formula & method & remark & result \\
\hline
CH3C* → CH2C* + H* on Al/Rh-terminated RhAl(110) & RPBE//rev-vdW-DF2 & - & activation energy from the adsorbed reactant 0.87 eV \\
the reaction SiBr3I* → SiBr2I* + Br* on Si-terminated Mo3Si(110) & r²SCAN+rVV10//rev-vdW-DF2 & the same calculation in rev-vdW-DF2 missed its lab check; DFT didn't follow the whole path & activation energy from the adsorbed reactant 0.09 eV; energy of the activated complex relative to the reactant in the gas phase -0.79 eV \\
the reaction CH2CHCH2* → CH2CHCH* + H* on Mo(110) & rev-vdW-DF2 & this method missed its lab check & activation energy from the adsorbed reactant 0.53 eV \\
the reaction SiClI* → SiCl* + I* on Si-terminated C54-TiSi2(111) & optB88-vdW//rev-vdW-DF2 & the same calculation in rev-vdW-DF2 missed its lab check & activation energy from the adsorbed reactant 0.44 eV \\